Li₅NbO₅ [C2/m]; harmonic phonons in HSE06 (as a correction to r2SCAN's); ω_max(Γ) (HSE06, no LO-TO splitting): 753 cm^-1; HSE06 most negative phonon frequency (0 if no imaginary modes): -31 cm^-1; lowest HSE06 optical phonon frequency at Γ (negative if imaginary): -29 cm^-1; HSE06-calculated lowest vibrational frequency among modes that double the unit cell (negative for an unstable mode): -31 cm^-1; maximum phonon frequency (HSE06): 868 cm^-1
YAsP₄ [P2₁/m]; DFT-r2SCAN; net magnetic moment μ: 0.00 μ_B/atom
SrSe₃ [Aea2]; HSE06 with spin-orbit coupling, on the junction's k-mesh; calculated SOC-included band gap of the junction's host crystal: 1.08 eV
Gd4Si3 [I-43d]; Meep, on r2SCAN; polarization extinction ratio (PER) of the wire grid at 248 nm: 27.0 dB; WGP transmittance at 248 nm: 44 %